Calculated properties

* SeS3 (P3121, No. 152): PBE+D3(BJ) ΔE_mix vs. P3121 Se and P3121 S 29.23 meV per atom
* SeS2 (C2, No. 5): LDA (remark: doubtful: it includes the strain energy of another functional's geometry) ΔE_mix vs. P3121 Se and P3121 S 20.47 meV per atom